{"formula": "Mg4MnSe5", "sg": "C2/m", "xc": "DFT (r2SCAN)", "calculated band gap [eV]": 1.98}